r2SCAN predicts that an O atom (bonded to 2 In and 1 Ga; 3.29 Å from the defect) at an O vacancy holding two H (charge +2; as one H on metal and a hydroxyl; the missing O was bonded to 2 In and 1 Ga; nearest metals Ga at 1.8 Å, In at 2.1 Å, In at 2.5 Å, Ga at 2.9 Å and Zn at 3.1 Å) in amorphous phase of In-Ga-Zn-O with 2:3:1 cation stoichiometry (remark: not checked against measurements; a learned potential made the glass; without the cell's charged background, about 0.2 eV higher per unit of positive charge; with the core hole its sign may differ) has an initial-state contribution to the O 1s binding energy shift from the average over O atoms in the defect-free film of -0.13 eV and an O 1s BE shift (initial state only, same atom, defective minus pristine) of 0.06 eV.
HSE06 ΔSCF on r²SCAN geometries predicts that a Zn atom (neighbours O at 1.88, 1.91 and 1.93 Å; nearest metal In at 3.02 Å) in amorphous phase of In-Ga-Zn-O with 3:1:1 cation stoichiometry (defect-free quenched configuration #6) (remark: not checked against measurements; a learned potential made the glass) has a ΔBE(Zn 2p) relative to the Zn mean in the defect-free film of 0.88 eV.
DD-r²SCAN gives Ti substituting for W in tungstenite (tungsten(IV) sulfide) (P63/mmc) (total spin moment of 0 μB in the 0 charge state and 1 μB in the -1 charge state) (remark: such values missed their lab check) a classical (Franck-Condon) emission energy for radiative electron capture at charge 0 of 1.30 eV, a vertical absorption energy for exciting an electron from the defect at charge -1 to the conduction band of 1.31 eV, a vertical photoluminescence energy for hole capture at charge -1 of 0.19 eV and a vertical hole photoionization energy of the defect in charge state 0 of 0.21 eV.
transition-state theory on HSE06-D3(BJ)//r²SCAN+rVV10 with a ωB97M-V cluster correction predicts that the reaction O-AsCl2* + H2O → O-AsCl(OH)* + HCl (co-reactant's ligand exchange; following O-H* + AsCl3 → O-AsCl2* + HCl; the grafted As is bonded to one O of the surface) on OH-terminated α-cristobalite SiO2(101) with 4.9 OH nm⁻² as single silanols (1.63 nm² supercell) (remark: r2SCAN+rVV10 missed its lab check on barriers; a higher saddle may lie on the way) has a log10 surface reaction rate constant (s⁻¹, from the adsorbed state, 300 °C) of 3.7 and a log10 surface reaction rate constant (s⁻¹, from the adsorbed state, 400 °C) of 5.0.
r2SCAN predicts that Al+Ta co-substituted Hf0.5Zr0.5O2 with the tetragonal P42/nmc structure (cation-site fractions: 6.25% Al, 6.25% Ta) (in-plane lattice fixed to the polar phase's (001) plane at 0% biaxial strain, most stable orientation of this phase, one Hf14Zr14Al2Ta2O64 special quasirandom structure) (remark: not checked against measurements; the tetragonal cell is distorted, and is tetragonal only on average) has a mean optical dielectric constant of 4.80.
ωB97M-V//r²SCAN+rVV10 predicts that the reaction H2(g) + C2H5* → H* + C2H6(g) (exchange with a surface group; the molecule's H atom bonds to the surface group's C atom, and the rest of the molecule stays on the surface) at a surface Ga atom on otherwise bare GaN(11-20) (neighbouring N capped by H, 1.14 nm² simulation cell) (remark: not checked against measurements) has an activation barrier from the adsorbed state of 1.40 eV, a transition-state energy relative to the separated reactants of 1.20 eV, a reverse activation energy from the adsorbed products of 1.34 eV and an overall activation energy, largest rise from any state to a later one, with desorption included of 1.40 eV.
r²SCAN ΔSCF on r²SCAN+rVV10 geometries gives a C atom (bonded to H and 2 C; one of 7 alike) of intact adsorbed MgCp2 on hydroxylated α-Al2O3(0001) surface with 15.3 bridging OH groups per nm² (surface concentration Γ = 0.73 nm⁻²) (remark: not checked against measurements; partly dissociated, with a bond stretched by over 18%) a chemical shift of the C 1s binding energy against C with H, 2 C and Mg neighbours in magnesocene vapour of -3.04 eV, an initial-state contribution to the C 1s core-level shift relative to C bonded to H, 2 C and Mg in gaseous MgCp2 of -2.09 eV and a final-state effect on the C 1s BE shift, referenced to C bonded to H, 2 C and Mg in the gas-phase MgCp2 molecule of -0.95 eV.
LAK on r²SCAN geometries predicts that a Ga atom (bonded to 5 O; to 6 O without the defect; 3.65 Å from the defect) at an O vacancy holding one H (charge +1; as H on metal; the missing O was bonded to 1 In, 2 Ga and 1 Zn; nearest metals Ga at 1.8 Å, In at 2.3 Å, Ga at 2.8 Å, Zn at 2.9 Å and Zn at 3.2 Å) in amorphous phase of In-Ga-Zn-O with 1:4:1 cation stoichiometry (remark: such values missed their lab check; a learned potential made the glass) has a ⁷¹Ga C_Q of 19.7 MHz.